Computed values

Compound	Space group	System	Method	Intraband plasma frequency [eV]
orthorhombic SrPtCd₂	Cmcm	-	r²SCAN, from the optical spectrum	4.39
cubic Y₄HgTe₃	Pm3̄m	-	r²SCAN+rVV10, from the optical spectrum	2.89
Ag3O4	P21/c	wavelength: 555, thickness: 200	r²SCAN, from the optical spectrum	1.82
tetragonal BaIr₂P₂	I4/mmm	wavelength: 633, thickness: 10	PBEsol, from the optical spectrum	4.33
rhombohedral MgSc₃Hf₄N₈	R3̄m	-	r²SCAN, from the optical spectrum	5.85
cubic LiScPt₂	Fm3̄m	wavelength: 633, thickness: 10	PBEsol, from the optical spectrum	5.86
monoclinic ZrBrClF	P2₁/m	-	r²SCAN, from the optical spectrum	2.59
tetragonal CsZn₄SnAs₂	P4/mmm	wavelength: 633, thickness: 10	r²SCAN, from the optical spectrum	3.28